DFT results

formula; space group; case; functional; result
(0001) β-Ge3N4 surface; -; thickness t = 7.8 Å; HSE06@PBE; ionisation energy 6.78 eV
Ge2O8SnZr; P-1, No. 2; -; r2SCAN meta-GGA; formation enthalpy -2.16 eV per atom